{"formula": "amorphous InGaZnO₄", "case": "H atom (neighbours In at 1.72 Å (which has 4 O), Zn at 1.84 Å (5 O); nearest O at 2.50 and 2.63 Å; H at 2.21 Å) at an O vacancy holding two H (charge 0; as two H on metals; the missing O was bonded to 1 In and 2 Ga; nearest metals Ga at 2.0 Å, Ga at 2.0 Å, In at 2.4 Å, Zn at 2.9 Å and Zn at 3.0 Å)", "xc": "HSE06 on r2SCAN geometries", "remark": "such values missed their lab check, which had only other elements; a learned potential made the glass", "NQCC C_Q for ²H [MHz]": 0.087, "asymmetry ηQ of the quadrupole coupling tensor": 0.10}